DFT results

## near-interface C_O plus H in an a-Al2O3/a-InGaZn4O7 stack, 0.3 Å into the amorphous Al2O3 from interface 1
hybrid DFT (HSE06) results
remark: one site in one model; a metastable level; includes a wider rearrangement of the stack; this method missed its lab check
E_t − E_v (+4/+3), a-InGaZn4O7: 0.93 eV

## O_i point defect near the interface of a-HfO2 on a-InGaZn4O7, 1.0 Å into the amorphous InGaZn4O7 from interface 2, bonded to 2 O at charge +2, bonded to 2 Hf + 1 Zn at charge -2
TASK results
remark: one site in one model; includes a wider rearrangement of the stack; the defect moves or rebonds away from this site; not converged with the cell's size; its depth differs with its charge; the same calculation in HSE06 missed its lab check
E_t − E_v (0/-2), a-InGaZn4O7: 1.25 eV